DFT results

When monoclinic Au2Pd2Sr2Si3Ge (C2) is calculated with GAM, the near-Fermi-level density of states (DOS, window half-width ≈ 0.4 eV) is 0.431 states/eV per atom and the E_mix (ref. SrPdAuSi2 and SrPdAuGe2, both I-4m2) is 2.785 meV atom⁻¹.

When orthorhombic Nb5Mo intermetallic (Cmmm) is calculated with DFT-LDA, the near-Fermi-level density of states (DOS, window half-width ≈ 0.4 eV) is 1.200 states/eV per atom.

We ran DFT (PBEsol) on tetragonal Ta2NbIrNi2 intermetallic (I4mm) and found that its near-Fermi-level density of states (DOS, window half-width ≈ 0.4 eV) is 0.908 states/eV per atom, its VRH shear modulus G is 77.11 GPa, its Young's modulus E in the Hill approximation is 208.9 GPa, its largest normal-mode wavenumber at the simulation cell's Brillouin-zone center is 240.6 cm-1, its E_mix (ref. Nb3IrNi2 and Ta3IrNi2, both P4/mmm) is -1.393 meV atom⁻¹ and its Voigt-Reuss-Hill Poisson ratio ν_VRH is 0.354.

We ran rVV10 on NbMo4 (Fmmm) and found that its near-Fermi-level density of states (DOS, window half-width ≈ 0.4 eV) is 0.551 states/eV per atom.

When orthorhombic NiCoPd2Ca2P4 (C222) is calculated with BEEF-vdW, the near-Fermi-level density of states (DOS, window half-width ≈ 0.4 eV) is 0.544 states/eV per atom, the spin polarisation near the Fermi level is -17.02 %, the highest spin magnetic moment among all atomic sites is 1.002 μ_B and the E_mix (ref. CaPdNiP2 and CaPdCoP2, both I-4m2) is -0.356 meV atom⁻¹.

We ran r2SCAN-L on hexagonal TaB2 (tantalum diboride) (P63/mmc) and found that its near-Fermi-level density of states (DOS, window half-width ≈ 0.4 eV) is 0.104 states/eV per atom.

When monoclinic GaIn3N2SbAs (Cm) is calculated with BEEF-vdW, the near-Fermi-level density of states (DOS, window half-width ≈ 0.4 eV) is 0.139 states/eV per atom.

In the lab, NiO (Fm-3m) shows a shear modulus of 84 GPa (298 K, fully dense) and a Young's modulus of 220 GPa (298 K, fully dense). We ran r2SCAN meta-GGA on tetragonal NiO (nickel monoxide) (P42/mmc) and found that its near-Fermi-level density of states (DOS, window half-width ≈ 0.4 eV) is 0.378 states/eV per atom, its VRH shear modulus G is 60.26 GPa, its Young's modulus E in the Hill approximation is 165.3 GPa, its elastic tensor component C11 is 326.4 GPa, its elastic tensor component C12 is 95.06 GPa and its elastic tensor component C13 is 169.7 GPa.

We ran r2SCAN+D3(BJ) on rhombohedral In5Al2As4Bi3 (R3m) and found that its near-Fermi-level density of states (DOS, window half-width ≈ 0.4 eV) is 0.067 states/eV per atom.

We ran DFT (PBEsol) on tetragonal MgAg2Se4 (magnesium silver selenide) (I41/a) (remark: doubtful: the average over energy may be far from the value at the Fermi level itself, and can even change the other way) and found that its near-Fermi-level density of states (DOS, window half-width ≈ 0.4 eV) is 0.305 states/eV per atom.

When Ba4Zn3CdSn4 (Imm2) is calculated with r2SCAN+SOC, the near-Fermi-level density of states (DOS, window half-width ≈ 0.4 eV) is 0.285 states/eV per atom.

We ran DFT (PBEsol) on orthorhombic CaTl2Te4 (calcium thallium telluride) (Cccm) and found that its near-Fermi-level density of states (DOS, window half-width ≈ 0.4 eV) is 0.273 states/eV per atom, its VRH shear modulus G is 11.89 GPa, its Young's modulus E in the Hill approximation is 31.29 GPa, its Voigt-Reuss-Hill Poisson ratio ν_VRH is 0.316, its aggregate compressional wave velocity VP is 2.547 km/s and its vt (polycrystal) is 1.322 km/s.

As measured, unstrained MnB2 (P6/mmm) has an ordered moment of 2.6 μB (for Mn, 77 K). When AlB2-type MnB2 (P6/mmm) (+1.12% shear strain between [0001] and [11-20]) is calculated with r2SCAN+rVV10, the near-Fermi-level density of states (DOS, window half-width ≈ 0.4 eV) is 0.143 states/eV per atom and the highest spin magnetic moment among all atomic sites is 3.033 μ_B.

When tetragonal BiIn4Sb2Se (I-42m) is calculated with DFT-LDA, the near-Fermi-level density of states (DOS, window half-width ≈ 0.4 eV) is 0.290 states/eV per atom and the largest normal-mode wavenumber at the simulation cell's Brillouin-zone center is 173.9 cm-1.

When Ti3InC2 (P63/mmc) is calculated with r2SCAN meta-GGA, the near-Fermi-level density of states (DOS, window half-width ≈ 0.4 eV) is 0.304 states/eV per atom.

When Co3Ni5 (P2/m) is calculated with DFT-LDA, the near-Fermi-level density of states (DOS, window half-width ≈ 0.4 eV) is 1.293 states/eV per atom, the spin polarisation near the Fermi level is -60.53 % and the highest spin magnetic moment among all atomic sites is 1.652 μ_B.

We ran DFT-LDA on monoclinic Sr2CaAu3Si6 (strontium calcium gold silicide) (C2/m) and found that its near-Fermi-level density of states (DOS, window half-width ≈ 0.4 eV) is 0.268 states/eV per atom.

When cubic Pd4Al3In5 intermetallic (P-43m) is calculated with HSE06 hybrid DFT, the near-Fermi-level density of states (DOS, window half-width ≈ 0.4 eV) is 0.341 states/eV per atom.

When orthorhombic HfZrPd4 intermetallic (Cmmm) is calculated with r2SCAN+SOC, the near-Fermi-level density of states (DOS, window half-width ≈ 0.4 eV) is 0.515 states/eV per atom.

We ran r2SCAN+rVV10 on orthorhombic Ca2Rh3Pt2B4 (calcium rhodium platinum boride) (Fmmm) and found that its near-Fermi-level density of states (DOS, window half-width ≈ 0.4 eV) is 0.288 states/eV per atom.

When Ca2MgZnGa4Al2 (C222) is calculated with TM, the near-Fermi-level density of states (DOS, window half-width ≈ 0.4 eV) is 0.242 states/eV per atom.

When hexagonal MgP (magnesium phosphide) (P-62m) is calculated with DFT-LDA, the near-Fermi-level density of states (DOS, window half-width ≈ 0.4 eV) is 0.206 states/eV per atom.

We ran DFT (PBEsol) on monoclinic Sb2Se5 (antimony(V) selenide) (C2/c) and found that its near-Fermi-level density of states (DOS, window half-width ≈ 0.4 eV) is 0.387 states/eV per atom.

We ran HSE12 on Cr3Si-type RhNb3 and found that its near-Fermi-level density of states (DOS, window half-width ≈ 0.4 eV) is 0.394 states/eV per atom.